DFT results

Crystal, Space group, Theory, Mean density of states in a window of roughly ±0.4 eV centred on EF [states/eV per atom]
Cu5Zn6, Immm, DFT (LDA), 0.266